First-principles data

When tetrakis(tert-butoxo)hafnium adsorbed on a full inhibitor layer of butylphosphonic acid (bound by BuPO3H2 → PC4H10O3* + ½ H2; 5.7 per nm²) on pristine Ru(0001) (1.57 nm² supercell, gas pressure 10 Pa) is calculated with transition-state theory on rev-vdW-DF2//r²SCAN+rVV10 (remark: not checked against measurements; the reference layer relaxed to a lower form; with estimated vibrations), the log10 of the equilibrium fractional coverage by the intact molecule, ignoring reactions (250 °C) is -10.4.
When WCl5 adsorbed on hydroxylated α-Al2O3(0001) with 15.3 × 10¹⁴ bridging OH per cm² (coverage 0.73 per nm², reacted: WOHCl5 (with OH from the surface, unbound)) is calculated with rev-vdW-DF2//r²SCAN+rVV10 (remark: not checked against measurements; other products may be lower), the reactive adsorption energy from the gas (negative if exothermic) is -1.39 eV.
When the reaction O-[C6H11]* + Hf(NMe2)4 → O-Hf(NMe2)3* + [C6H11]NMe2 (Hf(NMe2)4 = tetrakis(dimethylamido)hafnium) at a full inhibitor layer of 3-hexyne (bound by hexyne + H* → C6H11*; 2.8 per nm²) on Cu2O(100) with 5.6 bridging OH per nm² (a model of copper's native oxide) (1.43 nm² cell, gas at 10 Pa) is calculated with transition-state theory on optB88-vdW//r²SCAN+rVV10 (remark: not checked against measurements; a higher saddle may lie on the way; from a constrained structure, not a true saddle; with estimated vibrations), the log10 of the net rate per site in s⁻¹, ignoring competing reactions (150 °C) is -38.7, the log10 of the net rate per site in s⁻¹, ignoring competing reactions (250 °C) is -32.3 and the log10 of the net rate per site in s⁻¹, ignoring competing reactions (350 °C) is -28.0.
When Al on Si's site next to N on Si's site in diamond cubic Si (Fd-3m) (charge -1, spin 1/2, about Cs symmetry, nucleus: Si with 4 Si at 2.35 to 2.36 Å, 3.77 Å from the atom with the most spin) is calculated with PBEsol on HSE06 geometries, the net spin on the atom (in its Voronoi cell) is 0.031 electrons.
When MoOF4 adsorbed on a full inhibitor layer of bis(dimethylamino)dimethylsilane (bound by SiMe2(NMe2)2 + H* → SiC4H12N* + C2H7N; 2.1 per nm²) on a-SiO2 (4.1 OH/nm²) (surface cell area 1.45 nm²) is calculated with transition-state theory on optB88-vdW//r²SCAN+rVV10 (remark: not checked against measurements; one patch of a glass that a learned potential made; the slab has a lower form; with estimated vibrations), the Arrhenius activation energy of molecular desorption (400 °C) is 1.04 eV, the log10 of the rate constant of molecular desorption in s⁻¹ (250 °C) is 8.0, the log10 of the rate constant of molecular desorption in s⁻¹ (400 °C) is 10.3 and the log10 of the rate constant of molecular desorption in s⁻¹ (550 °C) is 11.7.
We ran HSE06 on r²SCAN geometries on an O atom (bonded to 3 In and 1 Ga; 2.84 Å from the defect) at interstitial H (charge -1; as a hydroxyl; nearest metals Zn at 2.3 Å, Zn at 2.5 Å, In at 2.5 Å, In at 2.8 Å and Ga at 3.0 Å) in amorphous 3:1:1 indium-gallium-zinc oxide (remark: such values missed their lab check; a learned potential made the glass; metals trap two of the electrons, and in HSE06 such forms are almost never as stable as charge +1; includes a lasting rearrangement of the glass) and found that its quadrupole coupling C_Q of ¹⁷O is -2.52 MHz.
We ran HSE06 on germanium on the gallium site with added hydrogen near the interface of a-HfO2 on a-InGa3Zn2O8 (3.3 Å deep in a-InGa3Zn2O8, measured from interface 1) (remark: one site in one model) and found that its net spin moment (charge state +2) is 0.00 μB.
When aqueous Ge-Si oxidation by CH3CO3H (SiGe cluster model: GeH(SiH3)2-SiH3) (one-step oxidation pathway at c_etchant = 1 M, model with 3 additional explicit H₂O) is calculated with ωB97M-V/SMD//B3LYP-D4 (remark: this method missed its lab check; ωB97M-V's barriers for Ge and SiGe are far above those from measured etch rates), the gas-phase electronic part of the Gibbs energy barrier at 25 °C is 100.9 kJ/mol, the continuum solvation part of the Gibbs energy barrier at 25 °C is -45.6 kJ/mol, the zero-point part of the Gibbs energy barrier at 25 °C is 1.9 kJ/mol, the thermal enthalpy part of the Gibbs energy barrier at 25 °C is -0.2 kJ/mol and the entropic (-TΔS) part of the Gibbs energy barrier at 25 °C is 54.9 kJ/mol.